DFT results

HSE06 on r²SCAN geometries run on amorphous In-Ga-Zn oxide (In:Ga:Zn = 2:1:1), O atom (bonded to 2 In and 1 Ga; 2.92 Å from the defect) at interstitial H (charge -1; as a hydroxyl; nearest metals Zn at 2.5 Å, Ga at 2.8 Å, In at 2.8 Å, In at 3.0 Å and In at 3.0 Å) (remark: such values missed their lab check; a learned potential made the glass; it may ionize in a larger cell; metals trap two of the electrons, and in HSE06 such forms are almost never as stable as charge +1) finished: ¹⁷O quadrupole coupling constant (C_Q) = 5.73 MHz
HSE06 on r²SCAN geometries run on amorphous gallium-zinc oxide (1:5 Ga:Zn), O atom (bonded to 1 Ga and 3 Zn; to 2 Ga and 2 Zn without the defect; 2.19 Å from the defect) at an O vacancy (charge +2; the missing O was bonded to 1 Ga and 3 Zn; nearest metals Zn at 2.1 Å, Zn at 2.2 Å, Zn at 2.3 Å, Ga at 2.4 Å and Zn at 3.5 Å) (remark: such values missed their lab check; a learned potential made the glass; includes a lasting rearrangement of the glass) finished: ¹⁷O quadrupole coupling constant (C_Q) = 3.67 MHz